Simulation summary

Compound  Case  Functional  Remark  Result
Zr at the Σ19 (116)[1-10] symmetric tilt grain boundary in bcc Mo  substituting for Mo 2.6 Å from the boundary plane, one solute atom per 0.61 nm²  r²SCAN  this method missed its lab check  energy change on moving the solute from a substitutional site in bulk Mo to the segregation site -0.44 eV
Rh at the coincidence interface of Mo(001) with TiN(001)  substituting for Mo 3.1 Å from the interface plane, one solute atom per 0.79 nm², matched at 8:9 surface cells, rotated by 45°, TiN strained by -0.7% and -0.7%  r²SCAN  not checked against measurements; an idealized interface, with no sites tried inside the TiN  energy change on moving the solute from a substitutional site in bulk Mo to the segregation site -1.32 eV
Ru at the coincidence interface of Mo(110) with N-terminated WC-type TaN(0001)  one solute atom per 1.05 nm², matched at 15:14 surface cells, rotated by 0.4°, TaN strained by 1.4% and -0.7%  GGA-PBEsol  not checked against measurements; an idealized interface, with no sites tried inside the TaN  solute binding energy at the most stable site relative to a substitutional site in bulk Mo, negative if bound -0.64 eV